formula  space group  method  result
rhombohedral Na3Y3MnS8  R-3m  r²SCAN  net magnetic moment μ 0.00 μB per atom
monoclinic Y5Ag2  C2/c  r²SCAN  nearest-neighbour bond length d(Y–Ag) 2.88 Å
monoclinic NaPuO(PO4)  C2/c  r²SCAN  NV (300 K) 8.5e+20 cm^-3; separation of the two highest valence bands in the VBM spin channel 0.21 eV; magnitude of the VBM offset between spin channels 1.76 eV
tetragonal VFeCo  I4mm  r²SCAN  real part of the relative permittivity at 633 nm 6.8; ε″(633 nm) 27
monoclinic In3SnBi4  C2/m  r2SCAN+rVV10  colour parameter L* 89; redness (a*) -1; CIELAB yellow-blue coordinate b* 2; CIELAB chroma C* 2
orthorhombic AgCuS2  Pmmm  r²SCAN  bandwidth of hyperbolic dispersion 0.16 eV; mean imaginary part of the interband dielectric function from 800 to 2500 nm 8.4
orthorhombic Fe3Ir5  Cmmm  r²SCAN  magnitude of the Fe spin magnetic moment with spin-orbit coupling 3.19 Bohr magnetons
triclinic Li2HgPdBr6  P1  r2SCAN+rVV10  nearest-neighbour bond length d(Pd–Br) 2.45 Å; nearest-neighbour bond length d(Hg–Br) 2.50 Å; nearest-neighbour bond length d(Li–Br) 2.59 Å
cubic Y6MnS8  Fm-3m  r²SCAN  nearest-neighbour bond length d(Mn–S) 2.65 Å; nearest-neighbour bond length d(Y–S) 2.75 Å
tetragonal ordered YMg0.5Zn0.5  P4/mmm  r²SCAN  bandwidth of hyperbolic dispersion 0.00 eV; mean imaginary part of the interband dielectric function from 800 to 2500 nm 30
monoclinic Ba2CdRuO6  C2/m  r²SCAN  Ba 5p electron count per atom (filled states) 5.9; centre of gravity of the occupied Ba 5p states with respect to the Fermi energy -11.28 eV; Cd 4d electron count per atom (filled states) 9.9; centre of gravity of the occupied Cd 4d states with respect to the Fermi energy -7.16 eV; Ru 4d electron count per atom (filled states) 5.4; centre of gravity of the occupied Ru 4d states with respect to the Fermi energy -4.78 eV
tetragonal TiTaAu4  P4/mmm  r²SCAN  modulus of rigidity (G) 47.9 GPa; E-modulus 131 GPa; Poisson ratio 0.37; ρ_calc 16.3 g/cm^3; bulk modulus (K) 163 GPa; universal anisotropy index A^U 0.86